association complex formed by PtHF5 and AlH3 in the gas phase before they exchange ligands to yield PtH2F4 and AlH2F, total spin 1; ωB97X-D3(BJ); Pt-F bond length (bond that breaks during the reaction) 2.21 Å; MBO of the Pt–F bond that breaks in the reaction 0.15; Al-H bond length (bond that breaks during the reaction) 1.67 Å; MBO of the Al–H bond that breaks in the reaction 0.70; r(Pt–H) for the bond made in the reaction 3.94 Å; Pt-H MBO (bond formed on reaction) 0.00